Computed values

Crystal  Case  Functional  Remark  Nearest Cu neighbor distance of the Pd solute [Å]  Bader charge of the Pd solute [e]  Local magnetic moment of the Pd solute from Hirshfeld analysis [μ_B]  Site volume of the Pd solute from Voronoi tessellation [Å³]
Pd segregated to the coincidence interface between Cu(111) and C-terminated 3C-SiC(-1-1-1)  ground-state solute site, one solute per 0.72 nm² of interface, lattice-matched at 13:9 surface cells with a 13.9° twist, SiC strained by -1.4% and -1.4%  r²SCAN  an idealized interface, with no sites tried inside the SiC  2.53  -0.44  0.00  11.9